formula; space group; system; functional; remark; result
the reaction Ti(Cp)* + H* → Ti* + CpH* on N/Ti-terminated TiN(100); -; -; harmonic transition-state theory on r²SCAN+rVV10//rev-vdW-DF2; the same calculation in rev-vdW-DF2 missed its lab check on barriers; log10(k_rev/s⁻¹) at 300 °C, per site at unit coverages 13.1
intermetallic Pt₂Ga₃; #164; r2SCAN structure; LAK; -; "ballistic conductance per unit area across the (0001) plane 0.322 ×10¹⁵ S/m²; ballistic conductance per unit area across the (101̄0) plane 0.490 ×10¹⁵ S/m²; ballistic conductance per unit area across the (112̄0) plane 0.484 ×10¹⁵ S/m²; ballistic conductance per unit area across the (101̄1) plane 0.451 ×10¹⁵ S/m²"